DFT-PBEsol predicts that ScGaN₂ [C2/m] has an average distance from the Ga site to its 6 nearest neighbors of 2.160 Å.

DFT-HSE06 gives Ga₂Ge₂O₇ [C2/m] an average distance from the Ga site to its 6 nearest neighbors of 2.016 Å.

DFT-r2SCAN gives K₂LuGaO₄ [P2/m] an average distance from the Ga site to its 6 nearest neighbors of 2.098 Å.

DFT-PBEsol predicts that strontium gallate [P2₁/m] has an average distance from the Ga site to its 6 nearest neighbors of 2.009 Å.

DFT-r2SCAN predicts that YScGa₂N₄ [C2/m] has an average distance from the Ga site to its 6 nearest neighbors of 2.236 Å.

DFT-r2SCAN predicts that Cu₂InGaO₄ [P2/m] has an average distance from the Ga site to its 6 nearest neighbors of 2.023 Å.

DFT-r2SCAN predicts that CsRbGaInO₄ [P2/m] has an average distance from the Ga site to its 6 nearest neighbors of 2.113 Å.

DFT-r2SCAN gives Sc₂InGaN₄ [C2/m] an average distance from the Ga site to its 6 nearest neighbors of 2.202 Å.

DFT-r2SCAN predicts that GaNbO4 [P2/c] has an average distance from the Ga site to its 6 nearest neighbors of 1.989 Å.

DFT-r2SCAN predicts that Sc₂GaN₃ [P2₁/m] has an average distance from the Ga site to its 6 nearest neighbors of 2.181 Å.